Formula, Symmetry, System, Theory, Remark, Energy with respect to the hexagonal close-packed structure [meV per atom]
hcp Zn, P63/mmc, started as Cmcm, LDA, doubtful: it includes the strain energy of another functional's geometry, 0.03
Ru (ruthenium), No. 42, -, RPA@r2SCAN, -, 128.7